DFT results

At the PBEsol level, orthorhombic TlNaSeTe in I2$_1$2$_1$2$_1$, no. 24 (remark: doubtful) shows a mean electronic dielectric constant ε$_∞$ of 7.787 and a mean long-wavelength refractive index of 2.791. At the PBEsol level, monoclinic PbCl$_2$ in P2$_1$/m, no. 11 shows a mean electronic dielectric constant ε$_∞$ of 4.481 and a mean long-wavelength refractive index of 2.117. Experiment gives PbCl2 (Pnma) an electronic permittivity of 4.5 (square of refractive index). Experiment gives PbCl2 (cotunnite, Pnma) a refractive index of 2.217 (at 589 nm). According to r²SCAN+D3(BJ), monoclinic Ca$_4$Si$_2$Se$_7$S in Pm, no. 6 has a mean electronic dielectric constant ε$_∞$ of 5.364 and a mean long-wavelength refractive index of 2.316. At the PBEsol level, rhombohedral ZnGaInO$_4$ in R3m, no. 160 (remark: doubtful) shows a mean electronic dielectric constant ε$_∞$ of 4.626 and a mean long-wavelength refractive index of 2.151. In the lab, ZnGaInO4 (phase not stated) shows an electronic permittivity of 3.6. According to PBEsol, monoclinic NbAg$_3$S$_2$TeSe in Cm, no. 8 has a mean electronic dielectric constant ε$_∞$ of 6.294 and a mean long-wavelength refractive index of 2.509. At the PBEsol level, rhombohedral SrSiF in R$\bar{3}$m, no. 166 (remark: doubtful) shows a mean electronic dielectric constant ε$_∞$ of 8.811 and a mean long-wavelength refractive index of 2.968. At the r²SCAN+D3(BJ)-ATM level, Ca2ThS4 in Cmmm shows a mean electronic dielectric constant ε$_∞$ of 4.567 and a mean long-wavelength refractive index of 2.137. At the r2SCAN level, trigonal CdLiRbO$_2$ in P3m1, no. 156 shows a mean electronic dielectric constant ε$_∞$ of 3.732 and a mean long-wavelength refractive index of 1.932. At the EV93 level, monoclinic BaSe$_2$Te in Cc, no. 9 shows a mean electronic dielectric constant ε$_∞$ of 7.980 and a mean long-wavelength refractive index of 2.825. At the r2SCAN level, monoclinic AgKCsSb in P2$_1$/m, no. 11 shows a mean electronic dielectric constant ε$_∞$ of 6.306 and a mean long-wavelength refractive index of 2.511. According to PBEsol, tetragonal Al$_6$GaSb$_7$ in I$\bar{4}$m2, no. 119 (remark: doubtful) has a mean electronic dielectric constant ε$_∞$ of 12.61, a κ$_l$,avg (300 K) of 29.04 W/(m K), a 300 K lattice thermal conductivity (LTC) transverse to the c axis of 32.68 W/(m K), a lattice thermal conductivity (κ$_{xx}$ + κ$_{yy}$ + κ$_{zz}$)/3 at 300 K with one isotope per element of 29.50 W/(m K) and a mean long-wavelength refractive index of 3.552. According to r²SCAN+D4, trigonal AgZnCl$_3$ in P$\bar{3}$1m, no. 162 has a mean electronic dielectric constant ε$_∞$ of 3.679, a mean long-wavelength refractive index of 1.918 and a birefringence Δn (n$_e$ − n$_o$) of -0.128. According to GAM, orthorhombic Sn$_2$HfGeO$_8$ in Cmm2, no. 35 has a mean electronic dielectric constant ε$_∞$ of 4.323 and a mean long-wavelength refractive index of 2.079. According to PBEsol, orthorhombic AlGa$_3$PAs$_3$ in Pmm2, no. 25 ((001) biaxial strain, ε = -1.5%) (remark: doubtful) has a mean electronic dielectric constant ε$_∞$ of 11.70 and a mean long-wavelength refractive index of 3.421. At the r2SCAN level, orthorhombic Sb$_2$Te$_5$ in Fdd2, no. 43 (in the As$_2$Te$_5$ lattice) (remark: doubtful: it relaxed to a cell whose proportions differ from the given one's by over 8%) shows a mean electronic dielectric constant ε$_∞$ of 8.815 and a mean long-wavelength refractive index of 2.969. According to r2SCAN, trigonal AgYS$_2$ in P3m1, no. 156 has a mean electronic dielectric constant ε$_∞$ of 6.204 and a mean long-wavelength refractive index of 2.491. According to PBEsol, CaMg2Al6C6 in P-31m has a mean electronic dielectric constant ε$_∞$ of 8.496, a κ$_l$,avg (300 K) of 13.04 W/(m K), a 300 K lattice thermal conductivity (LTC) transverse to the c axis of 14.87 W/(m K), a phonon thermal conductivity along the c-axis at 300 K of 9.366 W/(m K), a lattice thermal conductivity (κ$_{xx}$ + κ$_{yy}$ + κ$_{zz}$)/3 at 300 K with one isotope per element of 13.23 W/(m K) and a mean long-wavelength refractive index of 2.915. At the PBEsol level, Al7PSb6 in I-4m2 (remark: doubtful) shows a mean electronic dielectric constant ε$_∞$ of 11.60, a κ$_l$,avg (300 K) of 20.51 W/(m K), a 300 K lattice thermal conductivity (LTC) transverse to the c axis of 23.67 W/(m K), a lattice thermal conductivity (κ$_{xx}$ + κ$_{yy}$ + κ$_{zz}$)/3 at 300 K with one isotope per element of 20.80 W/(m K) and a mean long-wavelength refractive index of 3.406. According to r²SCAN+D3(BJ), monoclinic ZnSiGeO$_5$ in C2/c, no. 15 has a mean electronic dielectric constant ε$_∞$ of 3.394 and a mean long-wavelength refractive index of 1.842. At the r2SCAN level, trigonal Sn$_2$TiO$_6$ in P$\bar{3}$1m, no. 162 (in the ZrSn$_2$O$_6$ lattice) shows a mean electronic dielectric constant ε$_∞$ of 5.644, a mean long-wavelength refractive index of 2.376 and a birefringence Δn (n$_e$ − n$_o$) of 0.050. According to LDA, tetragonal In$_2$Ca$_2$O$_5$ in I$\bar{4}$2m, no. 121 has a mean electronic dielectric constant ε$_∞$ of 4.394, a mean long-wavelength refractive index of 2.096 and a birefringence Δn (n$_e$ − n$_o$) of 0.057. At the PBEsol level, tetragonal Al$_2$SrTe$_4$ in P4/nbm, no. 125 ((110) biaxial strain, ε = -2%) (remark: doubtful) shows a mean electronic dielectric constant ε$_∞$ of 8.168 and a mean long-wavelength refractive index of 2.858. According to HLE16, tetragonal ZnAgAsO$_4$ in I$\bar{4}$, no. 82 has a mean electronic dielectric constant ε$_∞$ of 2.745, a mean long-wavelength refractive index of 1.657 and a birefringence Δn (n$_e$ − n$_o$) of -0.046. According to PBEsol, rhombohedral HgCs$_4$P$_2$ in R$\bar{3}$m, no. 166 (remark: doubtful) has a mean electronic dielectric constant ε$_∞$ of 5.534, a κ$_l$,avg (300 K) of 0.662 W/(m K), a 300 K lattice thermal conductivity (LTC) transverse to the c axis of 0.683 W/(m K), a phonon thermal conductivity along the c-axis at 300 K of 0.621 W/(m K), a lattice thermal conductivity (κ$_{xx}$ + κ$_{yy}$ + κ$_{zz}$)/3 at 300 K with one isotope per element of 0.663 W/(m K) and a mean long-wavelength refractive index of 2.352. At the PBEsol level, BaPb3F8 in Pm-3m shows a mean electronic dielectric constant ε$_∞$ of 3.137, a mean long-wavelength refractive index of 1.771 and a birefringence Δn (n$_e$ − n$_o$) of 0.000. According to r²SCAN+D4, monoclinic AlCuSeS in Pm, no. 6 has a mean electronic dielectric constant ε$_∞$ of 4.757 and a mean long-wavelength refractive index of 2.181. At the PBEsol level, tetragonal HgLiFrS$_2$ in I$\bar{4}$m2, no. 119 (remark: doubtful) shows a mean electronic dielectric constant ε$_∞$ of 5.968 and a mean long-wavelength refractive index of 2.443. According to r2SCAN, orthorhombic PtRb$_2$Se$_2$ in Immm, no. 71 has a mean electronic dielectric constant ε$_∞$ of 5.360 and a mean long-wavelength refractive index of 2.315. According to AM05, rhombohedral TaAlCa$_2$O$_6$ in R$\bar{3}$, no. 148 has a mean electronic dielectric constant ε$_∞$ of 4.357, a mean long-wavelength refractive index of 2.087 and a birefringence Δn (n$_e$ − n$_o$) of -0.036. According to r²SCAN+D4, triclinic Cd$_2$Mg$_2$SeS$_3$ in P1, no. 1 has a mean electronic dielectric constant ε$_∞$ of 4.979 and a mean long-wavelength refractive index of 2.232. According to r2SCAN, monoclinic ordered Mg$_{0.25}$Zn$_{0.75}$Cl$_2$ in C2, no. 5 has a mean electronic dielectric constant ε$_∞$ of 2.689 and a mean long-wavelength refractive index of 1.640. At the r2SCAN level, monoclinic YLaO$_3$ in C2/m, no. 12 shows a mean electronic dielectric constant ε$_∞$ of 4.288 and a mean long-wavelength refractive index of 2.071.